[DFT-HSE06] rock-salt PbPo(1 1 0) slab, 13.9 Å thick film: ionization potential = 4.8 eV
[r2SCAN-L] AlB2-type MgB2 (No. 191): density of states N(E) averaged over approximately EF ± 0.4 eV = 0.209 states/eV per atom